First-principles data

Compound  System  Theory  Remark  Result
amorphous TiO₂ surface bearing 4.1 OH groups per nm²  reaction Ru(acac)2(CO)2 → RuC12H14O6* (in which its C bonds to the surface's O; Ru(acac)2(CO)2 = bis(acetylacetonato)dicarbonylruthenium), 1.46 nm² surface unit cell, gas-phase pressure of 10 Pa  transition-state theory on optB88-vdW//r2SCAN+rVV10  r2SCAN+rVV10 missed its lab check on sticking probabilities; a lower, reacted state exists; one patch of a glass that a learned potential made; with estimated vibrations  log10 of the rate constant of the reaction from the adsorbed state in s⁻¹ (250 °C) 2.7
hydroxylated monoclinic ZrO₂(1̄11) facet bearing 4.5 bridging OH groups per square nanometer  reaction Ru(tmm)(CO)3 → Ru(tmm)(CO)2* + CO (Ru(tmm)(CO)3 = tricarbonyl(trimethylenemethane)ruthenium) at a full inhibitor layer of ethanol (bound by EtOH + OH* → C2H5O* + H2O; 4.5 per nm²), 1.33 nm² surface unit cell, gas-phase pressure of 10 Pa  transition-state theory on ωB97M-V//r2SCAN+rVV10  not checked against measurements; a higher saddle may lie on the way; from a constrained structure, not a true saddle; the constraint may raise the top; with estimated vibrations  log10 of the rate constant of the reaction from the adsorbed state in s⁻¹ (250 °C) -17.5
clean W(110) surface  reaction Hf(OiPr)4 → Hf(OiPr)3* + OiPr* (Hf(OiPr)4 = tetraisopropoxohafnium) at a full inhibitor layer of butanethiol (bound by BuSH → C4H9S* + ½ H2; 6.1 per nm²), 1.48 nm² surface unit cell, gas-phase pressure of 10 Pa  transition-state theory on rev-vdW-DF2//r2SCAN+rVV10  not checked against measurements; a structure isn't fully relaxed; from a constrained structure, not a true saddle; with estimated vibrations  log10 of the rate constant of the reaction from the adsorbed state in s⁻¹ (250 °C) -79.7
amorphous Al₂O₃ surface bearing 7.2 OH groups per nm²  reaction [C6H5N]H* + InCp → [C6H5N]In* + CpH (InCp = (cyclopentadienyl)indium) at a full inhibitor layer of aniline (bound by aniline + OH* → C6H6N* + H2O; 4.5 per nm²), less one molecule per cell,, 1.11 nm² surface unit cell, gas-phase pressure of 10 Pa  transition-state theory on rev-vdW-DF2//r2SCAN+rVV10  not checked against measurements; one patch of a glass that a learned potential made; the slab has a lower form; with estimated vibrations  log10 of the rate constant of the reaction from the adsorbed state in s⁻¹ (250 °C) 0.0
bare Cu(100)  reaction MoCl5 → MoCl4* + Cl* at a full inhibitor layer of butanethiol (bound by BuSH → C4H9S* + ½ H2; 5.9 per nm²), less one molecule per cell,, 1.01 nm² cell, gas at 10 Pa  transition-state theory on rev-vdW-DF2//r2SCAN+rVV10  not checked against measurements; an inhibitor lifts off the surface, over an unknown barrier; from a constrained structure, not a true saddle; includes a rearrangement of the surface; the adsorbed precursor is ionized, so this holds only at about one per cell; the inhibitors move aside, over an unknown barrier; the reference layer relaxed to a lower form; the top may be a constrained point on the way into the layer; with estimated vibrations  log10 of the rate constant of the reaction from the adsorbed state in s⁻¹ (400 °C) -0.5
(110)-oriented Mo with a (2×1) superstructure of O in threefold hollows (one O per two surface Mo atoms)  reaction Ru(tmm)(CO)3 → Ru(tmm)(CO)2* + CO* (Ru(tmm)(CO)3 = tricarbonyl(trimethylenemethane)ruthenium), 1.12 nm² surface unit cell, gas-phase pressure of 10 Pa  transition-state theory on optB88-vdW//r2SCAN+rVV10  r2SCAN+rVV10 missed its lab check on sticking probabilities; a lower, reacted state exists  log10 of the rate constant of the reaction from the adsorbed state in s⁻¹ (250 °C) 10.5
amorphous HfO₂ surface bearing 6.7 OH groups per nm²  reaction HfCl4 → HfCl3* + Cl* at a full inhibitor layer of butyltrihydroxysilane (bound by Si(nBu)(OH)3 + OH* → SiC4H11O3* + H2O; 4.2 per nm²), 1.19 nm² surface unit cell, gas-phase pressure of 10 Pa  transition-state theory on rev-vdW-DF2//r2SCAN+rVV10  not checked against measurements; a lower path may exist; from a constrained structure, not a true saddle; one patch of a glass that a learned potential made; the reference layer relaxed to a lower form; the top is only an upper limit; the top may be a constrained point on the way into the layer; with estimated vibrations  log10 of the rate constant of the reaction from the adsorbed state in s⁻¹ (250 °C) -0.4
clean (100)-oriented TiN surface  reaction Mo(CO)6 → Mo(CO)5* + CO* at a full inhibitor layer of ethanethiol (bound by EtSH → C2H5S* + ½ H2; 5.0 per nm²), 1.78 nm² surface unit cell, gas-phase pressure of 10 Pa  transition-state theory on optB88-vdW//r2SCAN+rVV10  not checked against measurements; its electronic state is in doubt; with estimated vibrations  log10 of the rate constant of the reaction from the adsorbed state in s⁻¹ (250 °C) -9.8
clean Ru(0001) surface  reaction [C5H14NSi]* + Hf(MeCp)2Me2 → Me* + [C5H14NSi]Hf(MeCp)2Me* (Hf(MeCp)2Me2 = dimethylbis(methylcyclopentadienyl)hafnium) at a full inhibitor layer of (dimethylamino)trimethylsilane (bound by SiMe3(NMe2) → SiC5H14N* + ½ H2; 1.9 per nm²), 1.57 nm² surface unit cell, gas-phase pressure of 10 Pa  transition-state theory on optB88-vdW//r2SCAN+rVV10  not checked against measurements; from a constrained structure, not a true saddle; the top may be a constrained point on the way into the layer; with estimated vibrations  log10 of the rate constant of the reaction from the adsorbed state in s⁻¹ (250 °C) 3.9
amorphous SiO2 with 4.1 OH per nm²  reaction O-H* + AlH3(NMe3) → O-AlH2(NMe3)* + H2 (AlH3(NMe3) = trihydrido(trimethylamine)aluminium) at a full inhibitor layer of (dimethylamino)trimethylsilane (bound by SiMe3(NMe2) + H* → SiC3H9* + C2H7N; 2.8 per nm²), 1.45 nm² cell, gas at 10 Pa  transition-state theory on ωB97M-V//r2SCAN+rVV10  not checked against measurements; one patch of a glass that a learned potential made; the slab has a lower form; with estimated vibrations  log10 of the rate constant of the reaction from the adsorbed state in s⁻¹ (250 °C) 0.2
hydroxylated (0001) face of hexagonal La₂O₃ at an areal OH density of 10.0 nm⁻²  reaction MoO2Cl2 → MoO2Cl* + Cl* at a full inhibitor layer of aniline (bound by aniline + OH* → C6H6N* + H2O; 3.3 per nm²), 1.20 nm² surface unit cell, gas-phase pressure of 10 Pa  transition-state theory on optB88-vdW//r2SCAN+rVV10  not checked against measurements; from a constrained structure, not a true saddle; the constraint may raise the top; the slab has a lower form; the surface has many forms, and lower ones may exist; with estimated vibrations  log10 of the rate constant of the reaction from the adsorbed state in s⁻¹ (400 °C) 4.8
clean (110)-oriented NiAl surface  reaction [C6H6N]* + Ru(EtCp)2 → EtCp* + [C6H6N]Ru(EtCp) (Ru(EtCp)2 = bis(ethylcyclopentadienyl)ruthenium) at a full inhibitor layer of aniline (bound by aniline → C6H6N* + ½ H2; 4.3 per nm²), less one molecule per cell,, 0.92 nm² surface unit cell, gas-phase pressure of 10 Pa  transition-state theory on optB88-vdW//r2SCAN+rVV10  not checked against measurements; a higher saddle may lie on the way; a lower path may exist; crowded by its periodic images; from a constrained structure, not a true saddle; with estimated vibrations  log10 of the rate constant of the reaction from the adsorbed state in s⁻¹ (250 °C) -24.9
amorphous-like RuO₂ layer on Ru(0001) with 3.8 surface OH per nm² (modelling Ru's native oxide)  reaction Ru(chd)(CO)3 → C9H7O3Ru* + H* (by C-H scission; Ru(chd)(CO)3 = tricarbonyl(1,3-cyclohexadiene)ruthenium), 1.57 nm² surface unit cell, gas-phase pressure of 10 Pa  transition-state theory on rev-vdW-DF2//r2SCAN+rVV10  this method missed its lab check on sticking probabilities; a lower, reacted state exists; its electronic state is in doubt; one patch of a glass that a learned potential made; with estimated vibrations  log10 of the rate constant of the reaction from the adsorbed state in s⁻¹ (250 °C) 1.9
amorphous Si3N4 with 4.3 NH2 and 4.3 NH per nm²  reaction N-[C6H12BO2]* + Ru(EtCp)2 → N-Ru(EtCp)* + [C6H12BO2]EtCp (Ru(EtCp)2 = bis(ethylcyclopentadienyl)ruthenium) at a full inhibitor layer of pinacolborane (bound by HBpin + H* → BC6H12O2* + H2; 1.7 per nm²), less one molecule per cell,, 1.16 nm² cell, gas at 10 Pa  transition-state theory on ωB97M-V//r2SCAN+rVV10  not checked against measurements; from a constrained structure, not a true saddle; its edge-sharing tetrahedra may be unusually reactive; one patch of a glass that a learned potential made; the slab has a lower form; with estimated vibrations  log10 of the rate constant of the reaction from the adsorbed state in s⁻¹ (250 °C) -49.3
wurtzite-type CoO(0001) surface with a bridging OH coverage of 5.7 nm⁻² (model of the native oxide of Co)  reaction MoO2Cl2 → MoO2Cl* + Cl* at a full inhibitor layer of butanethiol (bound by BuSH + OH* → C4H9S* + H2O; 5.7 per nm²), less one molecule per cell,, 1.40 nm² surface unit cell, gas-phase pressure of 10 Pa  transition-state theory on optB88-vdW//r2SCAN+rVV10  not checked against measurements; from a constrained structure, not a true saddle; the top may be a constrained point on the way into the layer; this method nearly closes the oxide's gap; with estimated vibrations  log10 of the rate constant of the reaction from the adsorbed state in s⁻¹ (400 °C) 9.2
model native oxide of Cu: Cu₂O(100), bridging OH coverage 5.6 per nm²  reaction O-[C6H11]* + HfCl4 → O-HfCl3* + [C6H11]Cl at a full inhibitor layer of 3-hexyne (bound by hexyne + H* → C6H11*; 2.8 per nm²), 1.43 nm² surface unit cell, gas-phase pressure of 10 Pa  transition-state theory on r2SCAN+rVV10  not checked against measurements; a higher saddle may lie on the way; an unconfirmed saddle; with estimated vibrations  log10 of the rate constant of the reaction from the adsorbed state in s⁻¹ (250 °C) -16.3
clean Pt(111) surface  reaction [C4H10O3P]* + Ru(tmm)(CO)3 → [C4H10O3P]Ru(tmm)(CO)2* + CO (Ru(tmm)(CO)3 = tricarbonyl(trimethylenemethane)ruthenium) at a full inhibitor layer of butylphosphonic acid (bound by BuPO3H2 → PC4H10O3* + ½ H2; 4.8 per nm²), less one molecule per cell,, 1.67 nm² surface unit cell, gas-phase pressure of 10 Pa  transition-state theory on optB88-vdW//r2SCAN+rVV10  not checked against measurements; from a constrained structure, not a true saddle; the reference layer relaxed to a lower form; with estimated vibrations  log10 of the rate constant of the reaction from the adsorbed state in s⁻¹ (250 °C) -5.6
bare Ir(111)  reaction Ru(EtCp)2 → Ru(EtCp)* + EtCp* (Ru(EtCp)2 = bis(ethylcyclopentadienyl)ruthenium) at a full inhibitor layer of (dimethylamino)trimethylsilane (bound by SiMe3(NMe2) → SiC5H14N* + ½ H2; 1.9 per nm²), 1.59 nm² cell, gas at 10 Pa  transition-state theory on optB88-vdW//r2SCAN+rVV10  not checked against measurements; a higher saddle may lie on the way; from a constrained structure, not a true saddle; the inhibitors move aside, over an unknown barrier; the top may be a constrained point on the way into the layer; with estimated vibrations  log10 of the rate constant of the reaction from the adsorbed state in s⁻¹ (250 °C) -13.1
Si(100)-(2×1), with one H on each dimer atom, carrying the product of Si-H* + Ru(C6H6)(chd) → Si-Ru(C6H6)(chd·H)*  reaction Ru(C6H6)(chd·H)* + H2 → RuH(C6H6)* + chd·H2, 1.18 nm² surface unit cell, gas-phase pressure of 10 Pa  transition-state theory on HSE06-D3(BJ)//r2SCAN+rVV10  not checked against measurements; a higher saddle may lie on the way; a lower path may exist; the saddle covers only part of the step  log10 of the rate constant of the reaction from the adsorbed state in s⁻¹ (250 °C) 1.4
dimerized Ge(100)-(2×1) surface saturated with one H atom per dimer atom  reaction Ge-H* + HfCl4 → Ge-HfCl3* + HCl, 1.28 nm² surface unit cell, gas-phase pressure of 10 Pa  transition-state theory on HSE06-D3(BJ)//r2SCAN+rVV10  r2SCAN+rVV10 missed its lab check on sticking probabilities; with estimated vibrations  log10 of the rate constant of the reaction from the adsorbed state in s⁻¹ (250 °C) -0.8
amorphous MoO₃ with an OH density of 4.1 nm⁻², as a model of native Mo oxide  reaction O-H* + Ru(EtCp)(NC4H4) → O-Ru(EtCp)* + pyrrole (Ru(EtCp)(NC4H4) = (ethylcyclopentadienyl)(pyrrolyl)ruthenium), 1.46 nm² surface unit cell, gas-phase pressure of 10 Pa  transition-state theory on HSE06-D3(BJ)//r2SCAN+rVV10  r2SCAN+rVV10 missed its lab check on sticking probabilities; an upper limit; from a constrained structure, not a true saddle; one patch of a glass that a learned potential made; with estimated vibrations  log10 of the rate constant of the reaction from the adsorbed state in s⁻¹ (250 °C) 2.8; log10 of the reaction probability per collision (250 °C) -3.5